Computed values

monoclinic Mo2O8Zr in C2/c (-2% [100] uniaxial strain) was studied in PBEsol (remark: without LO-TO splitting), where its ω_max(Γ) equals 1009 cm-1.